| Crystal | System | Theory | Remark | Energy of the transition state relative to the gas-phase reactant [eV] |
|---|---|---|---|---|
| reaction Ru(C6H6)(chd)* → Ru(chd)* + C6H6* on Ru(0001) precovered with 7.5 CO per nm² | 1.59 nm² cell, chd: 1,3-cyclohexadiene | r2SCAN+rVV10//rev-vdW-DF2 | the same calculation in rev-vdW-DF2 missed its lab check on clean surfaces' barriers; the path may rise further; any barrier to entering the layer is left out; only an estimate, as no saddle converged | -1.44 |
| reaction Mo(N(CH3)2)4* → Mo(N(CH3)2)3* + N(CH3)2* on Mo(321) precovered with 3.0 N(CH3)2 per nm² | 1.67 nm² cell | RPBE//rev-vdW-DF2 | - | 3.24 |
| HCOOH* to HCO* + OH* conversion on an acac-precovered Rh(211) surface (1.7 acac per nm²) | 1.78 nm² cell, acac: acetylacetonate | RPBE//rev-vdW-DF2 | any barrier to entering the layer is left out | 0.48 |